Simulation summary

Pt₆UY [P4/mmm] by r2SCAN => elongation of the equilibrium shape 1, flatness of the equilibrium shape 1, mean surface energy of the equilibrium shape 1.72 J/m², formation energy of a 5 nm particle -0.752 eV per atom, sphericity of the equilibrium shape 0.94